Task: estimate the HSE06 result for TiW₂Ga₃ [Cmmm, No. 65].
Answer: calculated electronic band gap 0.0 eV

Q: What does HSE06+D3(BJ) give for C₉H₈BrNO [P1̄, No. 2] (under 2 GPa pressure)?
A: The calculated electronic band gap is 4.0 eV.

Q: What does r²SCAN give for ordered Si₀.₃₇₅Ge₀.₆₂₅O₂ [P1, No. 1] (under 6 GPa pressure) (remark: doubtful)?
A: The direction-averaged hole mass mh (harmonic mean) is 3.918 m0.

Task: estimate the HSE06 result for KHg4Bi3 [P4/mmm] (-1.5% biaxial strain in the (001) plane).
Answer: calculated electronic band gap 0.0 eV

Task: estimate the LDA result for β-stannous selenide ((001) in-plane biaxial strain of -1.5%) (remark: doubtful: the gap is so narrow that the bands may be crossed or inverted).
Answer: calculated electronic band gap 0.0 eV
In experiments on SnSe (Pnma), the band gap is 0.92 eV (single crystal, grown by chemical vapour transport).

Q: What does HSE06 give for Mo3Au5 [Pmm2]?
A: The calculated electronic band gap is 0.0 eV.

Q: What does r²SCAN give for PbZn₃SeTe₃ [Amm2, No. 38]?
A: The calculated smallest valence-to-conduction band gap at the same k-point is 1.505 eV.

Task: estimate the MACE-MPA-0 (machine-learned potential) result for Co₂Pd₂GaSb [P6̄m2, No. 187].
Answer: second-order elastic constant C44 28.64 GPa, ν_VRH 0.376, polycrystalline longitudinal sound velocity 4.545 km s⁻¹, transverse wave speed cT in a polycrystalline solid 2.025 km s⁻¹ and Debye temperature from elastic wave velocities 279.6 K

Task: estimate the r²SCAN result for a 2D form of TlF (thallium monofluoride).
Answer: CBM depth below vacuum 2.0 eV

Q: What does OFR2 give for MgSn₂Se₂Te [Fmm2, No. 42] (remark: doubtful)?
A: The electron band mass is 0.19 m0.

Task: estimate the SevenNet-l3i5 (machine-learned potential) result for Ge₅SSe₃Te [R3m, No. 160] (remark: doubtful: it relaxed to a cell whose proportions differ from the given one's by over 8%).
Answer: heat of formation -0.2 eV atom⁻¹

Q: What does r²SCAN give for Ba₂Li₂HfS₅ [C2/m, No. 12]?
A: The atomic volume is 23 Å³/atom.